crystal  space group  functional  result  measured
yttrium tritelluride  No. 157  a learned potential, on a structure that the potential relaxed and DFT didn't  volume of the MLFF-optimized structure without DFT optimization 33.38 A^3/atom; MLIP formation energy (MLIP-relaxed structure, no DFT relaxation) -0.888 eV per atom; machine-learned force field energy above the hull of competing phases (MLFF-optimised geometry, not optimised by DFT) 203 meV atom⁻¹  -
lithium selenogallate  No. 19  r²SCAN+rVV10  ρ 4.12 g/cc; cohesion energy 3.51 eV per atom  LiGaSe2 (Pna21): density 4.24 g/cm³ (single crystal, calculated from X-ray cell)
Al8NiSc2  No. 123  r2SCAN meta-GGA  average energy of a set of vacancies 1.17 eV  -
spinel Al2HgS4  -  G0W0 with spin-orbit coupling  calculated energy band gap 2.71 eV  -